DFT results

compound  case  theory  remark  result
RuOF4* + AlH3* → AlH3F* + RuOF3* on Ru(0001)  -  r²SCAN+rVV10//rev-vdW-DF2  this method puts whole depositions too far uphill  reaction energy (each species adsorbed separately) -2.38 eV
a-SiO2 slab with 4.1 surface OH per nm²  reaction O-H* + Ru(EtCp)2 → O-Ru(EtCp)* + EtCpH (Ru(EtCp)2 = bis(ethylcyclopentadienyl)ruthenium) at a full inhibitor layer of pivalic acid (bound by tBuCOOH + OH* → C5H9O2* + H2O; 2.8 per nm²), less one molecule per cell,, A = 1.45 nm² per cell  ωB97M-V//r²SCAN+rVV10  not checked against measurements; one patch of a glass that a learned potential made; the separated products may be too high; the slab has a lower form  reaction energy (from the separated reactants to the separated products) 1.77 eV